Calculated properties

## TaCoGe [F-43m, No. 216]
PBEsol results
average volume per atom: 15.0 Å^3/atom

## ordered In0.4Al0.6N [R3m, No. 160], at 20 GPa
PBEsol results
remark: doubtful
static relative permittivity: 9.3